DFT results

When substitutional Mo replacing one N atom in the outermost plane of the N-terminated ε-TaN(10-11) surface (optimized geometry has Mo off its nominal site) is calculated with rev-vdW-DF2 (remark: this method missed its lab check on pure metals), the E_subst(Mo_N) relative to Mo(s) and NH3(g) − 3/2 H2 is 3.89 eV.
When m-phase Hf0.5Zr0.5O2 (P21/c) containing magnesium at 3.12% and tantalum at 6.25% of all cations (relaxed lattice parameters and positions (zero stress), one Zr15Hf14Ta2MgO64 SQS, no configurational averaging) is calculated with PBEsol (remark: not checked against measurements), the min(apc, bpc, cpc) is 5.098 Å, the intermediate pseudocubic lattice constant is 5.180 Å and the maximum pseudocubic lattice parameter is 5.275 Å.
We ran r2SCAN+rVV10 on a slab model of the orthorhombic Pca21 ZrO2 (010) surface (free-standing, 2 cation layers) (bulk polarization along c, pristine surfaces) (remark: not checked against measurements; it may have no barrier to the lower form; only metastable) and found that its specific surface energy (mean of both faces) is 1.9 J m-2, its E_rel (reference: bulk monoclinic P21/c) is 1648.0 meV per cation and its E_rel with respect to the lowest minimum located for this film is 311 meV per cation.
When the mean spectrum of 8 random O atoms in a-InGaZnO (In:Ga:Zn = 1:1:2) (undefected host, quenched structure no. 7, broadening width 1 eV, energies corrected to reproduce the experimental peak in ZnO) is calculated with LAK with a full core hole on r2SCAN geometries (remark: not checked against measurements; a learned potential made the glass), the peak absorption cross section at the oxygen K edge (1st peak out of 2) is 0.98 Mb and the cross section at the 2nd of 2 maxima in the O K-edge NEXAFS is 0.79 Mb.
We ran r2SCAN+rVV10//rev-vdW-DF2 on H2O2 adsorbed on Pt(111) (remark: the same calculation in rev-vdW-DF2 missed its lab check on binding energies; some starts fell apart, so it may be short-lived) and found that its ΔG_ads (harmonic approximation, 200 °C, 10 Pa) is 0.45 eV, its ΔG_ads (harmonic approximation, 300 °C, 10 Pa) is 0.67 eV and its ΔG_ads (harmonic approximation, 400 °C, 10 Pa) is 0.89 eV.
We ran LAK on r2SCAN geometries on a Ga atom (bonded to 4 O at 1.82 to 1.89 Å) (the lower in coupling of 2 such) in amorphous gallium zinc oxide with an atomic Ga:Zn ratio of 1:5 (no defects, quench #7) (remark: such values missed their lab check; a learned potential made the glass) and found that its nuclear quadrupole coupling constant C_Q of ⁷¹Ga is 11.9 MHz.
We ran r2SCAN+rVV10 on rescaled rev-vdW-DF2 geometries on Rh(100) with subsurface interstitial N (weakest-bound of 3 N_ads per cell (5.2 nm⁻²) taken to its lowest-energy N_sub site ≤ 2.15 Å deep, the rest remaining N_ads) (remark: the same calculation in rev-vdW-DF2 missed its lab check on pure metals) and found that its energy relative to adsorbed N is 1.37 eV.
When an O atom (bonded to 3 Ga; 2.80 Å from the defect) at an O vacancy (charge 0; the missing O was bonded to 1 In and 2 Ga; nearest metals Ga at 1.3 Å, In at 1.9 Å, Ga at 2.0 Å, Zn at 3.3 Å and Ga at 3.4 Å) in a-InGaZnO (In:Ga:Zn = 1:4:1) is calculated with HSE06 on r2SCAN geometries (remark: such values missed their lab check; a learned potential made the glass), the ¹⁷O quadrupole coupling C_Q (eQV_zz/h) is 5.05 MHz.